Computed values

Calculations on perovskite-type RbNbO3 (space group Amm2) with DFT (r2SCAN) yield a volumetric mass density of 5.45 g/cm³, an E_compound − E_competing phases of 28 meV/atom and a cohesive energy of 5.84 eV per atom.

Calculations on KCuZrS3 (space group Cmcm) with r²SCAN, of the electrons alone, at long wavelengths yield a n_max − n_min of 0.848 and an optical index n of 2.692.

Calculations on Ca3Hg4Te (space group R-3m) with DFT (r2SCAN) yield a root-mean-square band velocity at EF of 6.11 10⁵ m/s and an ωp,mid/ωp,min of 7.5.

In the lab, CsIBr2 (Pnma) shows a density of 4.25 g/cm³ (298 K). With DFT (r2SCAN), we obtain for CsIBr2 (space group R-3m) a volumetric mass density of 4.27 g/cm³, an E_compound − E_competing phases of -39 meV/atom and a cohesive energy of 2.27 eV per atom.

With DFT-PBEsol, we obtain for ErSc3O6 (space group Cc) (remark: 4f moments left out) a net spin moment of 0.00 μ_B/atom.

With hybrid DFT (HSE06), we obtain for NaLi2Sb (space group F-43m) a calculated bandgap of 1.21 eV.

Calculations on PbTaS2 (space group P6_3/mmc) with DFT (r2SCAN) yield a room-temperature resistivity of 20.7 micro-ohm cm.

Calculations on TlPb6S7 (space group R-3) with isotropic Eliashberg theory in r²SCAN yield a superconducting transition temperature from isotropic Eliashberg theory of 6.3 K.